{"formula": "Co4 Fe1 Pd3 Pt2", "sg": "Pmmm", "xc": "r²SCAN-L", "electronic density of states near the Fermi level (within about 0.4 eV) [states/eV per atom]": 0.948, "spin polarization ratio near the Fermi energy [%]": -65.52, "maximum spin magnetic moment on a single atom [Bohr magnetons]": 3.033}
{"formula": "Fe3 Ga4 Mn4 Ni4 Ru1", "sg": "P-43m", "xc": "HSE06", "electronic density of states near the Fermi level (within about 0.4 eV) [states/eV per atom]": 0.319, "spin polarization ratio near the Fermi energy [%]": -33.09, "maximum spin magnetic moment on a single atom [Bohr magnetons]": 4.028}
{"formula": "Ga11 Ti5", "sg": "P4mm", "xc": "optB88-vdW", "electronic density of states near the Fermi level (within about 0.4 eV) [states/eV per atom]": 0.404}
{"formula": "Al4 Li3 Mg1", "sg": "P-4m2", "xc": "rev-vdW-DF2", "electronic density of states near the Fermi level (within about 0.4 eV) [states/eV per atom]": 0.311}
{"formula": "Ce1 In1 Pt1", "sg": "P-62m", "xc": "HSE06", "remark": "doubtful: the average over energy may be far from the value at the Fermi level itself, and can even change the other way", "electronic density of states near the Fermi level (within about 0.4 eV) [states/eV per atom]": 0.924}
{"formula": "In2 Mg5 Zn1", "sg": "C2/m", "case": "neutral vacant indium site, simulation box of 32 atoms", "xc": "PBEsol", "electronic density of states near the Fermi level (within about 0.4 eV) [states/eV per atom]": 0.404}
{"formula": "Hf3 S2 Se8 Ta2", "sg": "P1", "case": "iodine substituting for selenium (site 1 of 8), 1/16 substitution", "xc": "HSE06+D3(BJ)", "electronic density of states near the Fermi level (within about 0.4 eV) [states/eV per atom]": 0.141}
{"formula": "Mn3Ir2Se8", "sg": "C2/m", "xc": "r2SCAN", "remark": "not the ground state", "electronic density of states near the Fermi level (within about 0.4 eV) [states/eV per atom]": 0.280, "spin polarization ratio near the Fermi energy [%]": 49.81, "maximum spin magnetic moment on a single atom [Bohr magnetons]": 4.494}